Calculated properties

RhRu5 (space group #187) by PBEsol => cell volume per atom 13.4 Å³ per atom
AlBAs2 (space group #115), uniaxially strained by -0.5% along [100] by HSE06@PBE => computed min. direct gap 1.335 eV